formula, system, method, remark, std dev of initial-state ΔBE(O 1s) over atomic sites [eV], "min. O 1s ΔE_B (initial state, vs. mean) [eV]", largest upward shift of the O 1s core-level binding energy from its site-averaged value (initial-state model) [eV]
"amorphous multicomponent oxide with In, Ga and Zn cations in a mole ratio of 2:1:3", "90 O atoms, defect-free, quenched sample 7", r²SCAN, not checked against measurements; a learned potential made the glass, 0.33, -0.74, 0.89